DFT results

At the RPBE level, Mo3Al (Pm-3n) (Cr3Si-type structure, in tension along [110], other stresses relaxed) shows a true stress at 15% elongation of 25.8 GPa, a true stress at 17.5% elongation of 27.2 GPa, a true stress at 20% elongation of 27.8 GPa, a true stress at 22.5% elongation of 28.0 GPa, a true stress at 25% elongation of 27.6 GPa and a true stress at 27.5% elongation of 27.0 GPa. At the HSE06 hybrid DFT level, the C–Zr complex (C_O–Zr_Al) in corundum (Al2O3) (charge 0, spin 1/2, about C1 symmetry, nucleus: Zr with 5 O at 2.00 to 2.18 Å and 1 C at 2.04 Å, part of the defect, 2.04 Å from the atom with the most spin) (remark: the isotropic part is numerically unsure by about 3 MHz; the isotropic part lacks core polarization) shows an a_iso(⁹¹Zr) of -181 MHz. According to DD-PBE0 on HSE06 geometries, C on O's site next to Y on Hf's site in HfO2 (Pca21) (charge 0, spin 1/2, on the O site with 4 Hf at a mean 2.18 Å, about C1 symmetry, nucleus: O with 1 C at 1.44 Å and 4 Hf at 2.16 to 2.74 Å, 1.44 Å from the atom with the most spin) (remark: the electron may be partly the host's own) has an isotropic part of the ¹⁷O hyperfine tensor of -10.5 MHz, a ¹⁷O dipolar hyperfine coupling T (A∥ = a_iso + 2T) of -18.0 MHz, a ¹⁷O quadrupolar coupling constant C_Q of -7.75 MHz and a N↑ − N↓ in the atom's Voronoi cell of 0.102 electrons. According to ωB97M-V/SMD//B3LYP-D4, the aqueous cleavage of the Si-Si bond of SiH2(SiH3)-SiH3 (a cluster model of silicon) by F⁻ (no further explicit waters, etchant at 1 mol/L, associative path) (remark: this method missed its lab check; no saddle was found, so a constrained structure stands in for it; with so few waters the separated reactants lie too high, so the etchant seems too reactive) has a free energy of the Si–F bond-forming transition state TS1 relative to the isolated reactants at 25 °C of 0.6 kJ mol⁻¹ and a free energy of the second transition state (Si–Si bond breaking) with respect to the isolated reactants at 25 °C of 24.4 kJ mol⁻¹. According to PBEsol on r2SCAN geometries, Nb on Mo's site in amorphous MoN (mean over sites) (remark: not checked against measurements; a learned potential made the glass) has an E_f of the substitutional defect relative to bulk Nb and bulk Mo of -1.06 eV. At the r2SCAN on HSE06 geometries level, the C–H complex (C_Si–H_i) in 3C-SiC (#216) (3C polytype, charge 0, spin 1/2, about C3v symmetry, nucleus: C with 3 C at 1.57 Å and 1 H at 1.65 Å, part of the defect and with the most spin) shows a N↑ − N↓ in the atom's Voronoi cell of 0.436 electrons. According to harmonic transition-state theory on optB88-vdW//rev-vdW-DF2, the dissociation of adsorbed SiH3CH3 into adsorbed SiH2CH3 and H on Br-covered, Si-terminated tetragonal MoSi2(112) (6.5 Br nm⁻²) (cell cross-section 1.24 nm^2) (remark: the same calculation in rev-vdW-DF2 missed its lab check on clean surfaces' barriers; the surface itself rearranges; the layer has a lower arrangement that the search missed; the layer rearranges into a higher form than its reference, and a lower one may exist) has a log10 of the forward rate constant in s⁻¹ at 200 °C of -2.3, a log10 of the forward rate constant in s⁻¹ at 300 °C of 0.1 and a log10 of the forward rate constant in s⁻¹ at 400 °C of 1.7. At the r2SCAN with HSE06 band edges level, substitutional P on the O site in quartz-type GeO2 (μ_P = 0 eV and μ_O = 0 eV, referenced to the elements) (remark: not checked against measurements) shows an E_f(q = +2, E_F = E_VBM) of -0.23 eV. At the r2SCAN on HSE06 geometries level, the Be–Zn complex (Be_Al–Zn_Al) in AlN (charge -1, spin 1/2, about Cs symmetry, nucleus: Al with 4 N at 1.87 to 1.90 Å, 1.9 Å from the atom with the most spin, mean of 2 alike) shows a quadrupole coupling constant C_Q(²⁷Al) of 3.52 MHz and a N↑ − N↓ in the atom's Voronoi cell of -0.002 electrons. According to HSE06 hybrid DFT, substitutional Sc on the In site in In3AlAs4 (#215) (ordered alloy) has an only thermodynamically stable charge state of 0.00 e. At the rev-vdW-DF2//r2SCAN+rVV10 level, the reaction Sc* + NMe3(g) → Sc(NMe3)* at a top Sc atom (originally bonded to 5 F) on five-coordinate site of ScF3(100) (1.62 nm^2 surface supercell) (remark: not checked against measurements; includes a rearrangement of the surface) shows a ΔE of ligand uptake of -1.52 eV. According to harmonic transition-state theory on r2SCAN+rVV10//rev-vdW-DF2, the reaction Co(CO)4* → Co(CO)3* + CO* on Al/Co-terminated CoAl(110) precovered with 2.2 CH3CH(CH2)CH3 per nm² (0.91 nm² cell) (remark: the same calculation in rev-vdW-DF2 missed its lab check on clean surfaces' barriers; it may split as it lands; the slab's lower magnetic state isn't used; may be too fast, as any rise to the separated fragments isn't counted) has a log10 of the forward rate constant in s⁻¹ at 200 °C of 12.6, a log10 of the forward rate constant in s⁻¹ at 300 °C of 12.6 and a log10 of the forward rate constant in s⁻¹ at 400 °C of 12.6. According to DFT (PBEsol), one Bi adatom at the triangular-microfaceted B step of the Hf(0001) surface has a shortest distance to an Hf atom at the bottom of the step of 3.06 Å and an unsigned Hirshfeld atomic spin moment at the foot of the step of 0.00 Bohr magnetons. At the r2SCAN meta-GGA level, an As vacancy near the interface of HfO2 on GaAs(110) (7.1 Å into the GaAs from interface 1, the upper (110) face of GaAs against HfO2, at a site bonded to 4 Ga) (remark: one site in one model; a metastable level in HSE06; the same calculation in HSE06 missed its lab check) shows an energy of the +1/0 transition level relative to the valence-band edge of GaAs of 0.48 eV and an energy of the 0/-1 transition level relative to the valence-band edge of GaAs of 0.36 eV. At the rev-vdW-DF2 level, the reaction RuF5* + AlCl2* → RuF4* + AlCl2F* on Al/Ru-terminated RuAl(110) (remark: this method puts whole depositions too far uphill) shows a ΔE_rxn (species adsorbed separately) of -1.70 eV. At the r2SCAN meta-GGA level, one extra Ca atom in phosphosilicate glass whose P:Si atomic ratio is 1:8 (averaged over the lowest-energy site in each cell) (remark: not checked against measurements; the glass is a bond-switching model) shows a (2+/0) charge transition level above the VBM of 2.74 eV.